| formula | space group | case | functional | remark | result |
|---|---|---|---|---|---|
| VKNa2F6 | Fm-3m | - | RPBE | - | net magnetization 0.20 μ_B/atom |
| ZrCl4 | P2/c | ε_[100] = +2.4%, uniaxial | PBE+D3(BJ) | without LO-TO splitting | highest-frequency Γ mode without LO–TO splitting 396 cm⁻¹ |
| ordered Ti0.5Zr0.5Ge | Amm2 | in the TiTaGe2 lattice | DFT (PBEsol) | - | DOS at the Fermi level 0.872 states/eV per atom; average Fermi velocity 3.672 10⁵ m/s |
| SnNiAuIn | P3m1 | - | DFT (PBEsol) | - | density of states N(E) averaged over approximately EF ± 0.2 eV 0.503 states/eV per atom; average Fermi velocity 7.618 10⁵ m/s; intraband plasma frequency ωp (isotropic average) 6.958 eV; basal-plane Drude plasma energy ħω_p 7.720 eV; ωp ∥ c 5.104 eV; ρ0λ averaged over transport directions 9.112 10⁻¹⁶ Ω m² |
| Al4GaP4As | R3m | - | SevenNet-0 (machine-learned potential) | - | V/N 21.3 A^3/atom |
| WS3 | P6/mmm | - | DFT (PBE) | - | V/N 28.0 A^3/atom |
| Ni3CoSi8 | P4/mmm | - | DFT (LDA) | - | lattice parameter along the a axis 3.780 Å; lattice parameter c 10.59 Å; density 5.046 g/cm^3; avg. NN distance rNN 2.294 Å; minimum first-shell coordination distance d_min of Si 2.290 Å; maximum distance from Si to its first-shell neighbors 2.673 Å |
| YFe4Al8 | I4/mmm | - | DFT (PBE) | - | formation enthalpy -0.43 eV per atom |